Simulation summary

tetragonal LiInO2, (001) plane strained biaxially by +3.6%, remaining dimensions unchanged
functional: PET-MAD-S 1.6 (machine-learned potential)
strain energy: 26.57 meV/atom
direction-averaged in-plane stress σ_ip (positive for tension): 9.739 GPa